- the aqueous cleavage of the Ge-H bond of Ge(SiH3)3-H (a cluster model of SiGe) by F⁻, 3 further explicit waters, etchant at 1 mol/L, direct path with no adduct: ωB97M-V/C-PCM//B3LYP-D4 (remark: this method missed its lab check; a lower path may exist; ωB97M-V's barriers for Ge and SiGe are far above those from measured etch rates) log10 of the reaction rate per bond in 1/s from the Eyring equation at 25 °C with 1 M etchant -19.6
- the aqueous cleavage of the Ga-N bond of GaCl2(H2O)-NHGa(OH)2(H2O) (a cluster model of GaN) by HF with H3O⁺, 3 further explicit waters, etchant at 1 mol/L, its parts already together, a path on which the metal first binds the new group: PBE0-D3(BJ)/SMD//B3LYP-D4 (remark: this method missed its lab check; the change with temperature is unreliable; the metal has fewer neighbors than in many solids, so may react far more easily than its film; the metal may hold too few waters; ωB97M-V's barriers on metals are below measured ones; forms with a further bridge, which can be much lower, were left out) log₁₀(k_TST/s⁻¹) per bond (80 °C, [preassociated etchant] = 1 M) 2.6
- hydrolytic cleavage of the Si-C linkage of Si(OH)₃-CH₂F by H₃O⁺(aq) (cluster model, low-k film as deposited or plasma-treated), 3 further explicit waters, etchant at 1 mol/L, associative path: ωB97M-V/C-PCM//B3LYP-D4 (remark: this method missed its lab check; the change with temperature is unreliable; probably too high, as the hydronium must stay beside the bond) log10 of the reaction rate per bond in 1/s from the Eyring equation at 80 °C with 1 M etchant -17.3, log10 of the reaction rate per bond in 1/s from the Eyring equation at 160 °C with 1 M etchant -13.5
- In(OH)₂(H₂O)-OZn(OH)(H₂O)₂ cluster (model of an In-, Ga-, Zn- or Sn-based oxide such as IGZO or ITO) undergoing In-O bond cleavage by H₃PO₄ in aqueous solution, 3 further explicit waters, etchant at 1 mol/L, a path on which the metal first binds the new group: r2SCAN-D4/SMD//B3LYP-D4 (remark: this method missed its lab check; the change with temperature is unreliable; the metal has fewer neighbors than in many solids, so may react far more easily than its film; the metal may hold too few waters; ωB97M-V's barriers on metals are below measured ones; forms with a further bridge, which can be much lower, were left out) log10 of the reaction rate per bond in 1/s from the Eyring equation at 160 °C with 1 M etchant 9.3
- aqueous-phase Si–Si bond scission in the SiF₃-SiH₃ cluster model of Si through acid hydrolysis by H₃O⁺, 3 further explicit waters, etchant at 1 mol/L, associative path: LC-ωPBE-D3(BJ)/SMD//B3LYP-D4 (remark: this method missed its lab check; the change with temperature is unreliable; probably too high, as the hydronium must stay beside the bond) log10 of the reaction rate per bond in 1/s from the Eyring equation at 80 °C with 1 M etchant -16.2, log10 of the reaction rate per bond in 1/s from the Eyring equation at 160 °C with 1 M etchant -12.7
- the aqueous cleavage of the Si-N bond of Si(NHSiH3)(NH2)2-NH2 (a cluster model of silicon nitride) by HF, 3 further explicit waters, etchant at 1 mol/L, associative path: LC-ωPBE-D3(BJ)/SMD//B3LYP-D4 (remark: this method missed its lab check; the change with temperature is unreliable; ωB97M-V's Si-N barriers are far below those from measured etch rates) log10 of the reaction rate per bond in 1/s from the Eyring equation at 80 °C with 1 M etchant 8.7
- Si-N bond-breaking reaction in wet etching of silicon nitride by aqueous H₃PO₄ plus H₃O⁺ (cluster model Si(NH₂)(OH)₂-NH₂), 3 further explicit waters, etchant at 1 mol/L, its parts already together, associative path: PBE0-D3(BJ)/SMD//B3LYP-D4 (remark: this method missed its lab check; the change with temperature is unreliable; ωB97M-V's Si-N barriers are far below those from measured etch rates) log₁₀(k_TST/s⁻¹) per bond (80 °C, [preassociated etchant] = 1 M) 8.0, log₁₀(k_TST/s⁻¹) per bond (160 °C, [preassociated etchant] = 1 M) 9.2
- aqueous cleavage of the Si-Si bond of SiH(OH)-Si on an edge of a ten-atom silicon cage capped with H, as on a (100) face (a cluster model of silicon), by HF with H₃O⁺, 3 further explicit waters, etchant at 1 mol/L, its parts already together, associative path: PBE0-D3(BJ)/SMD//B3LYP-D4 (remark: this method missed its lab check; the change with temperature is unreliable) log₁₀(k_TST/s⁻¹) per bond (80 °C, [preassociated etchant] = 1 M) -3.9
- aqueous oxidation of the Si-H bond of SiF3-H by peracetic acid with HF, 3 further explicit waters, etchant at 1 mol/L, its parts already together, multistep oxidation: ωB97M-V/C-PCM//B3LYP-D4 (remark: this method missed its lab check; the change with temperature is unreliable) log₁₀(k_TST/s⁻¹) per bond (80 °C, [preassociated etchant] = 1 M) -1.6
- aqueous etch step in which water, assisted by NH₃, cleaves the Si-Si bond of the Si cluster model Si(SiH₃)₂F-SiH₃, 3 further explicit waters, etchant at 1 mol/L, associative path: ωB97M-V/C-PCM//B3LYP-D4 (remark: this method missed its lab check; the change with temperature is unreliable) log10 of the reaction rate per bond in 1/s from the Eyring equation at 80 °C with 1 M etchant 3.7
- rupture of the In-N linkage in the InF₂(H₂O)-NHIn(OH)₂(H₂O) cluster (a model of InN) by H₂O₂ with its O-O bond intact, in water, 3 further explicit waters, etchant at 1 mol/L, a path on which the metal first binds the new group: ωB97M-V/C-PCM//B3LYP-D4 (remark: this method missed its lab check; the change with temperature is unreliable; the metal has fewer neighbors than in many solids, so may react far more easily than its film; the metal may hold too few waters; ωB97M-V's barriers on metals are below measured ones; forms with a further bridge, which can be much lower, were left out) log10 of the reaction rate per bond in 1/s from the Eyring equation at 80 °C with 1 M etchant 2.3
- cleavage of the Si-H bond of SiH₂(GeH₃)-H (a cluster model of SiGe) by HF with H₃O⁺ in aqueous solution, 3 further explicit waters, etchant at 1 mol/L, its parts already together, direct path with no adduct: LC-ωPBE-D3(BJ)/SMD//B3LYP-D4 (remark: this method missed its lab check; the change with temperature is unreliable) log₁₀(k_TST/s⁻¹) per bond (80 °C, [preassociated etchant] = 1 M) -3.3
- Zr–N bond cleavage in ZrF₃-NHZr(OH)₃ (a cluster model of an oxidized zirconium nitride surface) by HF₂⁻ in aqueous solution, 3 further explicit waters, etchant at 1 mol/L, a path on which the metal first binds the new group: LC-ωPBE-D3(BJ)/SMD//B3LYP-D4 (remark: this method missed its lab check; the change with temperature is unreliable; the metal has fewer neighbors than in many solids, so may react far more easily than its film; the metal may hold too few waters; ωB97M-V's barriers on metals are below measured ones; forms with a further bridge, which can be much lower, were left out) log10 of the reaction rate per bond in 1/s from the Eyring equation at 80 °C with 1 M etchant 3.2
- the aqueous cleavage of the Ga-As bond of Ga(OH)2(H2O)-AsH2 (a cluster model of GaAs) by HF, 1 further explicit water, etchant at 1 mol/L, a path on which the metal first binds the new group: PBE0-D3(BJ)/SMD//B3LYP-D4 (remark: this method missed its lab check; the change with temperature is unreliable; the metal has fewer neighbors than in many solids, so may react far more easily than its film; the metal may hold too few waters; ωB97M-V's barriers on metals are below measured ones) log10 of the reaction rate per bond in 1/s from the Eyring equation at 80 °C with 1 M etchant 3.2
- aqueous cleavage of the Si-N bond of Si(OSi(OH)3)(OH)2-NHSiH3 (a cluster model of nitride with silica on it) by HF2⁻ with NH4⁺, 3 further explicit waters, etchant at 1 mol/L, its parts already together, associative path: PBE0-D3(BJ)/SMD//B3LYP-D4 (remark: this method missed its lab check; the change with temperature is unreliable; ωB97M-V's Si-N barriers are far below those from measured etch rates) log₁₀(k_TST/s⁻¹) per bond (80 °C, [preassociated etchant] = 1 M) 4.9
- Sn-O hydrolysis step in acidic wet etching of SnO₂ (modeled by the SnF₃-OSn(OH)₃ cluster) with aqueous H₃O⁺, 3 further explicit waters, etchant at 1 mol/L, hydrolysis: LC-ωPBE-D3(BJ)/SMD//B3LYP-D4 (remark: this method missed its lab check; the change with temperature is unreliable; the metal has fewer neighbors than in many solids, so may react far more easily than its film; the metal may hold too few waters; ωB97M-V's barriers on metals are below measured ones; forms with a further bridge, which can be much lower, were left out) log10 of the reaction rate per bond in 1/s from the Eyring equation at 80 °C with 1 M etchant 3.1, log10 of the reaction rate per bond in 1/s from the Eyring equation at 160 °C with 1 M etchant 4.9
- aqueous Y-O scission with the HF/H₃O⁺ pair as the etchant (Y(OH)₂(H₂O)-OY(OH)₂(H₂O) cluster for Y₂O₃), 3 further explicit waters, etchant at 1 mol/L, its parts already together, a path on which the metal first binds the new group: ωB97M-V/SMD//B3LYP-D4 (remark: this method missed its lab check; the change with temperature is unreliable; the metal has fewer neighbors than in many solids, so may react far more easily than its film; the metal may hold too few waters; ωB97M-V's barriers on metals are below measured ones; forms with a further bridge, which can be much lower, were left out) log₁₀(k_TST/s⁻¹) per bond (80 °C, [preassociated etchant] = 1 M) 6.5
- the aqueous oxidation of the Si-H bond of SiH-H on an edge of a ten-atom cage cut from silicon and capped with H, as on a (100) face (a cluster model of silicon) by H2O2 with NH3, 3 further explicit waters, etchant at 1 mol/L, its parts already together, multistep oxidation: r2SCAN-D4/SMD//B3LYP-D4 (remark: this method missed its lab check; the change with temperature is unreliable) log₁₀(k_TST/s⁻¹) per bond (80 °C, [preassociated etchant] = 1 M) 2.3
- aqueous H₂O₂ with NH₃ oxidizing the Ge-Ge bond of the germanium model cluster GeH(OH)₂-GeH₃, 3 further explicit waters, etchant at 1 mol/L, its parts already together, multistep oxidation: ωB97M-V/C-PCM//B3LYP-D4 (remark: this method missed its lab check; the change with temperature is unreliable; ωB97M-V's barriers for Ge and SiGe are far above those from measured etch rates) log₁₀(k_TST/s⁻¹) per bond (80 °C, [preassociated etchant] = 1 M) -3.7
- the aqueous cleavage of the Si-N bond of SiF3-N(CH3)2 (a cluster model of SiCN) by HF, 3 further explicit waters, etchant at 1 mol/L, associative path: r2SCAN-D4/SMD//B3LYP-D4 (remark: this method missed its lab check; the change with temperature is unreliable; rough, as its top isn't a saddle; ωB97M-V's Si-N barriers are far below those from measured etch rates) log10 of the reaction rate per bond in 1/s from the Eyring equation at 80 °C with 1 M etchant 4.7
- F⁻/NH₄⁺ attack on the Si–N bond of Si(OSiH₃)₃–NHSiH₃ (SiON cluster model) in water, 3 further explicit waters, etchant at 1 mol/L, its parts already together, associative path: PBE0-D3(BJ)/SMD//B3LYP-D4 (remark: this method missed its lab check; the change with temperature is unreliable; ωB97M-V's Si-N barriers are far below those from measured etch rates) log₁₀(k_TST/s⁻¹) per bond (80 °C, [preassociated etchant] = 1 M) 3.2
- the aqueous cleavage of the Si-O bond of Si(OH)2F-OSi(OH)3 (a cluster model of SiO2) by HF, 6 further explicit waters, etchant at 1 mol/L, associative path: ωB97M-V/C-PCM//B3LYP-D4 (remark: this method missed its lab check; the change with temperature is unreliable) log10 of the reaction rate per bond in 1/s from the Eyring equation at 80 °C with 1 M etchant 4.8
- oxidation of the Ge–Ge bond in the Ge model cluster GeH₂(GeH₃)-GeH₃ by aqueous H₂O₂, 6 further explicit waters, etchant at 1 mol/L, one-step oxidation: PBE0-D3(BJ)/SMD//B3LYP-D4 (remark: this method missed its lab check; the change with temperature is unreliable; another saddle is lower in this method; ωB97M-V's barriers for Ge and SiGe are far above those from measured etch rates) log10 of the reaction rate per bond in 1/s from the Eyring equation at 80 °C with 1 M etchant -13.6
- aqueous cleavage of the Si-H bond of SiH(CH3)2-H (a cluster model of hydrogen-rich SiC or SiCO) by F⁻, 3 further explicit waters, etchant at 1 mol/L, associative path: ωB97M-V/C-PCM//B3LYP-D4 (remark: this method missed its lab check; the change with temperature is unreliable) log10 of the reaction rate per bond in 1/s from the Eyring equation at 80 °C with 1 M etchant -2.9